Computed values

1. Lu2In4C3At6 (space group C2/m): PET-MAD-S 1.6 (machine-learned potential) (remark: doubtful: it includes the strain energy of another functional's geometry) ΔH$_{mix}$ relative to Lu$_2$CAt$_2$ (P$\bar{3}$m1) and In$_2$CAt$_2$ (P$\bar{3}$m1) -5.084 meV/atom
2. La2Pt4AuSn3 (space group P-4m2), neutral Pt-on-La antisite, 30-atom cell, from the pure elements: HSE06 (remark: doubtful: it includes the strain energy of another functional's geometry) formation enthalpy 3.75 eV